Computed values

CrMn4C3 (Cmcm) / r²SCAN / formation energy: 0.0 eV per atom
Nb8Mn12Be3Zn (P2/m) / r²SCAN / V/N: 14 Å³ per atom
YCoSi2 (R-3m) / r²SCAN / V/N: 16 Å³ per atom
Ti4Mn2N (Fd-3m) / r²SCAN / net magnetic moment μ: 0.4 μ_B/atom
Lu4C3 (I-43d) / the learned potential PET-MAD, at its own relaxed structure and not DFT's / volume V after geometry optimisation with a machine-learned force field: 15.10 Å³ per atom / formation energy from a machine learning potential at its own optimized geometries: -0.517 eV per atom / machine-learned force field energy above the hull of competing phases at MLFF-optimised geometries: -27 meV atom⁻¹
NiCu4P2 (Cmcm) / r2SCAN+rVV10 / mass density: 7.03 g/cm^3 / energy above the convex hull of competing phases: 17 meV atom⁻¹ / DOS at EF: 0.43 per eV per atom
InAlSe2S (Pnma) / r2SCAN+rVV10 / mass density: 4.22 g/cm^3 / E_coh per atom: 3.86 eV per atom
Si3B22C4 (P1) / the RPA on formation and cohesion (on r2SCAN's orbitals) / atomisation energy per atom within the random phase approximation (RPA): 5.73 eV per atom / ΔEf^RPA: -0.05 eV per atom
Sn2Ge2Sb5 (R3m) / r2SCAN+rVV10 / net magnetic moment μ: 0.0 μ_B/atom
Ga(CO3)F (I4/m) / r2SCAN+rVV10 / formation energy: -1.9 eV per atom
Ba5AuSb3 (P6_3/mcm) / r²SCAN / mass density: 5.83 g/cm^3 / energy above the convex hull of competing phases: -4 meV atom⁻¹ / E_coh per atom: 3.60 eV per atom
TiCrB3 (Cmcm), nonmagnetic calculation / r²SCAN / mass density: 5.24 g/cm^3 / E_coh per atom: 6.13 eV per atom / DOS at EF: 0.412 per eV per atom
NiMnO2 (Pnnm) / r2SCAN+U / mass density: 5.98 g/cm^3 / energy above the convex hull of competing phases: 122 meV atom⁻¹
Sr6ZrTi3Tc2O18 (C2/m) / r2SCAN+U / maximum local magnetic moment: 1.56 μB / net magnetization: 0.00 T / magnetic energy difference ΔE = E_other − EFM (lowest-energy other order): -62 meV per magnetic atom
MnCo2Ir (P4/nmm) / r²SCAN / net magnetic moment μ: 1.5 μ_B/atom
Zr2Mo3Si4 (Pnma) / r²SCAN / mass density: 6.89 g/cm^3 / energy above the convex hull of competing phases: -65 meV atom⁻¹ / E_coh per atom: 5.94 eV per atom / DOS at EF: 0.52 per eV per atom